First-principles data

GGA-PBEsol gives NiV6Ge (Pm-3) a volume of 12.6 Å^3/atom.